Simulation summary

When the random-alloy phase of CoGa$_{1-x}$Zr$_{x}$ (x = 0.5) (No. 221) is calculated with r²SCAN, the E$_{f}$ is -0.26 eV atom⁻¹.
We ran r²SCAN on the (210) face of Pd$_{2}$In (No. 62) (outermost layer PdIn, subsurface Pd) and found that its change in distance of the outermost In atoms from the slab midplane on relaxation is 0.06 Å and its change in distance of the outermost Pd atoms from the slab midplane on relaxation is -0.15 Å.